Simulation summary

DFT (r2SCAN) run on amorphous In-Ga-Zn oxide (In:Ga:Zn = 2:1:1), In atom (bonded to 5 O; 3.49 Å from the defect) at interstitial H (charge +1; as a hydroxyl; nearest metals In at 2.7 Å, In at 2.7 Å, In at 2.8 Å, In at 3.2 Å and Ga at 3.4 Å) (remark: not checked against measurements; a learned potential made the glass; without the cell's charged background, about 0.2 eV higher per unit of positive charge; with the core hole its sign may differ) finished: initial-state ΔBE(In 1s) vs. the In mean in the defect-free film = -0.13 eV, In 1s BE shift (initial state only, same atom, defective minus pristine) = 0.01 eV
r²SCAN molecular dynamics run on bare Cu(111) slab, one impact of a neutral 5 eV F atom, incident along the normal, aimed at a point 0.1 Å from the highest Cu atom, on a line that passes 0.10 Å from Cu at the top and 1.36 Å from Cu 2.1 Å below the top, slab at 0 K (remark: one trajectory, not a mean) finished: deepest penetration of the fluorine projectile beneath the uppermost slab atom (negative if it stays above that atom) = -1.26 Å, nearest approach of the impinging particle to any copper atom = 1.29 Å
transition-state theory on rev-vdW-DF2//r²SCAN+rVV10 run on bare tungsten(110), reaction Mo(NMe2)4 → C8H23MoN4* + H* (by C-H scission; Mo(NMe2)4 = tetrakis(dimethylamido)molybdenum) at a full inhibitor layer of butanethiol (bound by BuSH → C4H9* + S* + ½ H2; 2.7 per nm²), less one molecule per cell,, 1.48 nm² cell, gas at 10 Pa (remark: not checked against measurements; an unconfirmed saddle; its electronic state is in doubt; with estimated vibrations) finished: Arrhenius activation energy for reaction from the adsorbed state (250 °C) = 0.54 eV, log10 of the surface reaction rate constant relative to the adsorbed state, k in s⁻¹, T = 250 °C = 3.4
transition-state theory on r²SCAN-D4//PBE0-D3(BJ) run on gas-phase reaction Sn(NEt2)4 + HF → SnF(NEt2)3 + HNEt2 (remark: not checked against measurements; the reactants first form a complex; the barrier from the reactants' complex may be much higher) finished: log10(k′/s⁻¹), with k′ the pseudo-first-order rate constant at 100 Pa co-reactant and 400 °C = 6.8
DFT (r2SCAN) run on the (201)[010] symmetric tilt grain boundary in β-Sn (remark: r2SCAN puts another bulk phase lower; a lower structure may exist; may depend on the cell's size; the boundary is a wide layer) finished: largest interstitial site radius, taken to the nearest atomic centre rather than the atom's surface = 2.62 Å
PBE0-D3(BJ)/SMD//B3LYP-D4 run on the aqueous cleavage of the Si-O bond of SiF3-OSiH3 (a cluster model of SiO2) by HF, 3 further explicit waters, etchant at 1 mol/L, associative path (remark: this method missed its lab check; in ωB97M-V/SMD it lies below a neighboring minimum, so is no barrier from that side) finished: G(TS3, H transfer) − G(isolated reactants) at 25 °C = 15.5 kJ/mol
HSE06-D3(BJ)//r²SCAN+rVV10 run on Si(100)(2×1)-H, one H atop each dimer atom, etch step (*Si)2(*SiH)GeF + HF(g) → (*Si)2GeF2 + *SiH2 (HF breaking the Ge-Si dimer bond; Ge in place of the reacting Si atom), 1.18 nm² cell (remark: r2SCAN+rVV10 missed its lab check on barriers) finished: activation energy from the adsorbed state = 1.62 eV, transition-state energy relative to the separated reactants = 1.22 eV, reverse reaction barrier = 1.74 eV
binary-encounter-Bethe (BEB) theory on Hartree-Fock orbitals with an ωB97M-V threshold run on gaseous Sc(NCO)3, name: tris(isocyanato)scandium (remark: not checked against measurements; Hartree-Fock's electronic state may differ from DFT's) finished: maximum total ionisation cross section by electron impact = 14.7 Å², position of the maximum in the electron ionisation cross-section = 94 eV
harmonic transition-state theory on rev-vdW-DF2 run on the reaction CH2NH* → CH2N* + H* on Ru(10-15) (remark: this method missed its lab check on barriers) finished: log10(kf/s⁻¹) at 200 °C = 3.7, log10(kf/s⁻¹) at 300 °C = 5.4, log10(kf/s⁻¹) at 400 °C = 6.6, log10 of the site-normalized backward rate constant in s⁻¹ at unit coverages, 300 °C = 1.2, log10 of the reactive sticking coefficient at 300 °C = 0.0
PBEsol on r²SCAN+rVV10 geometries run on SrTiO3 in its perovskite form, (111) film clamped to the lattice of CaRuO3, space group P-1, pseudocubic axes a ≤ b ≤ c (remark: not checked against measurements) finished: average Born effective charge of O along the a axis = -3.26 e, mean O BEC along b = -3.27 e, mean cc component of the Born effective charge tensor of O = -3.27 e
ωB97M-V/SMD//B3LYP-D4 run on third intermediate in the aqueous cleavage of the Si-O bond of Si(OSiH3)2(NH2)-OSiH3 (a cluster model of silicon oxynitride) by H3PO4, 3 further explicit waters, etchant at 1 mol/L, associative path; at this point: adduct finished: Wiberg bond order between the central Si and the leaving O = 0.60, IAO partial charge of the central Si = 1.80 e, net atomic charge of the leaving O from IAO population analysis = -1.02 e
PBEsol ΔSCF on r²SCAN+rVV10 geometries run on bare monoclinic HfO2(001), surface Hf atom (bonded to 5 O, and to O of the adsorbate; 0.7 Å below the adsorbate-free surface's top heavy atom) beside reacted MoO2Cl2 (split into ClMoO2 (on Hf and O) and Cl (on Hf)), coverage 0.95 per nm² (remark: its lab check passed, but had no case like this; the surface is metastable, as it has a lower form; its calibration, in a metal, may not carry over; other products may be lower; less sure for a transition metal in a compound) finished: Hf 4f7/2 binding energy (referenced to the vacuum level of the adsorbate-free surface, calibrated to one measured line) = 21.66 eV